Calculated properties

r2SCAN+rVV10 run on Hg2CdZnS4 (space group I-42m) finished: rigidity modulus = 18 GPa, tensile modulus = 48 GPa
r2SCAN+U run on CaLaCrTiO6 (space group Pc) finished: rigidity modulus = 103 GPa, tensile modulus = 262 GPa